compound & symmetry & theory & remark & CBM effective mass [m0] \\
\hline
Ba$_3$GeS$_2$O$_3$ & R3m & r²SCAN+D3(BJ) & - & 0.46 \\
Zn$_3$PbSSe$_3$ & Cm & GLLB-SC & - & 0.26 \\
TiSi$_3$C$_4$ & P$\bar{4}$m2 & PBEsol & doubtful & 0.37 \\
LaZnPO & R-3m & PBEsol & - & 0.25 \\
GaBiO$_2$S & P4mm & r²SCAN+rVV10 & - & 0.31 \\
Br₆CaNa₂Pb & R3, No. 146 & LDA & - & 1.06 \\
CuK$_4$CsO$_2$Se & P4/mmm & r²SCAN+D3(BJ)-ATM & doubtful & 0.79 \\
ordered Cd$_{0.8}$Hg$_{0.2}$Te & R3m & PBEsol & - & 0.03 \\
Y$_2$Sc$_3$N$_5$ & I4/mmm & r2SCAN & doubtful & 0.23 \\
Cu$_2$BeBr$_4$ & I$\bar{4}$2m & HSE06 & - & 0.29 \\
BeMgSi$_2$P$_4$ & I$\bar{4}$ & HSE12 & - & 0.35 \\
Na4HClBr2 & P2/m & SOGGA & - & 0.57 \\
K5H3F2 & C2/m & PBEsol & - & 0.98 \\
Rb$_2$SeCl$_4$Br$_2$ & I4/mmm & PBEsol & - & 0.45 \\
Cs5HBr3F & Cm & PBEsol & - & 1.08 \\
BiMgRbBr$_6$ & P312 & PBEsol & doubtful & 0.90 \\